We ran r2SCAN molecular dynamics on the recoil ejection of TiO2 from the surface of initially bare TiN(100), with N replaced by O at 5.6 per nm² (single trajectory, E$_{recoil}$ = 17.42 eV, TiO$_{2}$ with its bridging ligands kicked collectively along the outward normal, 3 Ti–N + 8 O–Ti bonds to the surface, Ti depth 0.27 Å below the top atom, cell area 0.71 nm², 0 K) and found that its magnetic moment enclosed by the atom-centred spheres of the TiO$_{2}$ at a simulation time of 8.35 fs is 0.00 Bohr magnetons, its magnetic moment enclosed by the atom-centred spheres of the TiO$_{2}$ at a simulation time of 17.23 fs is 0.98 Bohr magnetons, its magnetic moment enclosed by the atom-centred spheres of the TiO$_{2}$ at a simulation time of 26.5 fs is 1.05 Bohr magnetons, its magnetic moment enclosed by the atom-centred spheres of the TiO$_{2}$ at a simulation time of 36.37 fs is 0.83 Bohr magnetons, its magnetic moment enclosed by the atom-centred spheres of the TiO$_{2}$ at a simulation time of 50.58 fs is 0.31 Bohr magnetons and its magnetic moment enclosed by the atom-centred spheres of the TiO$_{2}$ at a simulation time of 63.08 fs is 0.68 Bohr magnetons.